When acetic acid adsorbed on dried amorphous SiO2, with strained, exposed Si and 1.4 free OH per nm² (coverage 0.69 per nm², intact) is calculated with r2SCAN+rVV10 (remark: one small patch, and a learned potential made the glass; the surface is metastable, as it has a lower form; at best metastable, as a reacted form is lower in r2SCAN+rVV10), the slab deformation energy is 1.25 eV, the E_def(adsorbate) is 0.45 eV, the interaction energy (E_int) of the distorted fragments, adsorbate and surface is -3.23 eV and the nonlocal dispersion contribution to the adsorption energy is -0.22 eV. We ran r2SCAN+rVV10 on MgCp2 adsorbed on hydroxylated monoclinic HfO2(-111), with 2.3 terminal OH, 2.3 bridging OH and 2.3 H2O per nm² (non-dissociative adsorption, θ = 0.76 nm⁻²) (remark: partly dissociated, with a bond stretched by over 18%; a bond of the surface opens) and found that its slab deformation energy is 1.51 eV, its E_def(adsorbate) is 2.52 eV, its interaction energy (E_int) of the distorted fragments, adsorbate and surface is -5.46 eV and its nonlocal dispersion contribution to the adsorption energy is -0.73 eV. We ran r2SCAN+rVV10 on H2O on the α-Al2O3(1-102) facet, hydroxylated with 4.1 terminal and 4.1 bridging OH per nm² (non-dissociative adsorption, θ = 0.82 nm⁻²) and found that its slab deformation energy is 0.50 eV, its E_def(adsorbate) is 0.13 eV, its interaction energy (E_int) of the distorted fragments, adsorbate and surface is -2.69 eV, its nonlocal dispersion contribution to the adsorption energy is -0.15 eV, its change in zero-point energy upon adsorption is 0.13 eV and its highest-frequency harmonic mode of the adsorbate is 3156 cm-1.